Simulation summary

We ran TM on Ta5Si [R-3m] and found that its E_f is -0.11 eV/atom. When Ta5Si (phase not stated) is measured, the formation enthalpy is -135 kJ/mol (298 K).
When LaAlIn2O6 [R-3] is calculated with DFT-HSE06, the frequency of the lowest Γ-point optical mode (negative values denote imaginary frequencies) is 104.9 cm⁻¹.
We ran Stillinger-Weber (force field) on ordered Hg0.2Zn0.8S0.2Se0.8 [R3m] and found that its atomic volume is 23.2 Å³ per atom.
When RbMgTlF4 [I4mm] (+2.4% biaxial (001) strain at constant perpendicular cell length) is calculated with r2SCAN+D4, the calculated smallest direct gap is 4.799 eV.
When Mg3CdZn4S8 [P3m1] is calculated with PBEsol+D3 (remark: doubtful: it includes the strain energy of another functional's geometry), the E_f is -1.12 eV/atom.
When TaNi5 [P-62m] is calculated with DFT-r2SCAN, the electronic DOS in a window of about ±0.2 eV centered on the Fermi energy is 0.762 states/eV per atom.
We ran MACE-MPA-0 (machine-learned potential) on Cs2NaInBr3Cl3 [Fmm2] and found that its E_f is -1.67 eV/atom.
When LaTi2GaC [P4/mmm] is calculated with DFT-r2SCAN, the frequency of the lowest Γ-point optical mode (negative values denote imaginary frequencies) is -129.2 cm⁻¹.
When Ca2SiSe5 [Cm] is calculated with DFT-PBEsol, the atomic volume is 25.5 Å³ per atom.
We ran DFT-HSE06 on In2Al4P3As3 [P3m1] and found that its frequency of the lowest Γ-point optical mode (negative values denote imaginary frequencies) is 38.51 cm⁻¹.
We ran PET-OMat-S (machine-learned potential) on ordered Mg0.5Hg0.5Se [P-4m2] ((001) in-plane biaxial strain of +3.6%) and found that its total energy per atom referenced to zero strain is 8.957 meV per atom and its half-trace of the in-plane stress tensor (compression negative) is 1.376 GPa.
We ran rVV10 on ordered VPtS3Te0.5Se0.5 [Cm] (remark: without LO-TO splitting) and found that its top zone-centre optical mode is 416 cm⁻¹.
When NaAlSnPbO6 [R3] is calculated with SCAN, the mixing energy relative to NaAlPb2O6 and NaAlSn2O6 in the R3 structure is -6.525 meV per atom.
When ordered Cs0.2Rb0.8F [C2/m] is calculated with DFT-r2SCAN, the a-axis lattice constant is 13.39 Å, the b lattice parameter is 4.039 Å, the cell parameter along the c axis is 9.899 Å, the mass per unit volume is 4.059 g/cc, the average nearest-neighbour interatomic distance is 2.804 Å and the β (conventional cell) is 119.5 degrees.
We ran DFT-r2SCAN on ordered Cs0.5Rb1.5NiO2 [Amm2] and found that its magnetic moment per atom is 0.40 μB/atom.
When PtPd2Zn [Pmmm] (using the PtPd2Al cell parameters) is calculated with DFT-r2SCAN, the electronic DOS in a window of about ±0.4 eV centered on the Fermi energy is 0.789 states/eV per atom.
When ordered Hg0.5Zn0.5Te [I-42d] is calculated with DFT-HSE06 (remark: without LO-TO splitting), the top zone-centre optical mode is 175 cm⁻¹.
We ran DFT-PBEsol on ordered Ba0.5Sr0.5CaOTe [P3m1] ((0001) in-plane biaxial strain of +3.6%) and found that its total (electronic + ionic) dielectric constant is 18.2.
We ran DFT (LDA) on V6RhSi [Pm-3] and found that its electronic DOS in a window of about ±0.2 eV centered on the Fermi energy is 1.219 states/eV per atom.
When In4P2NSb [P3m1] is calculated with DFT-PBEsol, the E_f is 0.07 eV/atom.
We ran DFT-r2SCAN on ScTiCo4 [F-43m] and found that its total EPC strength λ is 0.368 and its electronic mean free path at T = 300 K is 2.764 nm.
When Hf2GeN [P63/mmc] is calculated with DFT-HSE06, the atomic volume is 15.2 Å³ per atom.
We ran WC on ordered CdS0.25Se0.5Te0.25 [P-4m2] and found that its frequency of the lowest Γ-point optical mode (negative values denote imaginary frequencies) is 26.55 cm⁻¹.
We ran DFT (LDA) on wurtzite ZnO [P63mc] (+0.8% biaxial strain in the (10-10) plane) and found that its total energy per atom referenced to zero strain is 0.836 meV per atom and its half-trace of the in-plane stress tensor (compression negative) is 1.618 GPa.